DFT results

LuCuSi (space group P63/mmc), substitutional lanthanum on the lutetium site, 1-in-8 replacement by r²SCAN+SOC → density of states within about 0.4 eV of the Fermi level 0.348 states/eV per atom
MgLa2Pd2 (space group P4/mbm), neutral lanthanum vacancy defect, 30-atom cell, μ_i = μ_i(pure element) by PET-OMAD-S (machine-learned potential) → defect formation energy 2.79 eV
Ti3Ir2Ge3 (space group P-62m) by r²SCAN → energy of formation -0.68 eV per atom
Hg2SSe (space group I-42d), neutral S vacancy, 32-atom cell, from the pure elements by r²SCAN → defect formation energy 2.03 eV
InAl3GaSb5 (space group Cm) by HSE (remark: doubtful: it includes the strain energy of another functional's geometry) → energy of formation -0.26 eV per atom
ThCo2P2 (space group P4/nmm), (100) surface, 8.0 Å film by GGA-PBEsol → work function 3.87 eV
Hf2InN (space group R-3m), substitutional carbon on the nitrogen site, 1-in-7 replacement by HSE (remark: doubtful: it includes the strain energy of another functional's geometry) → substitution energy 0.77 eV
TaIr (space group P4/mmm), (110) surface, 4.0 Å film by PET-OMat-S (machine-learned potential) → surface energy 2.70 J/m²
Sr2ZrSnO6(010) surface (space group P21/c), d_slab = 5.8 Å by HISS → calculated smallest direct gap 5.095 eV
BaAg2Ga3 (space group P6/mmm) by GGA-PBEsol → bulk modulus 66 GPa
InGa2AlAs4 (space group Pmm2), Fe substituting for Ga (site 1 of 2), 1 in 8 by DFT-LDA (remark: doubtful: it includes the strain energy of another functional's geometry) → substitution energy 2.16 eV
EuZn (space group P4/mmm), neutral europium on the zinc site, 32-atom supercell by GGA-PBEsol → density of states within about 0.4 eV of the Fermi level 2.598 states/eV per atom, spin polarisation near the Fermi level 0.91 %, net spin moment of the cell 7.574 μB, largest spin moment on one atom 6.975 μB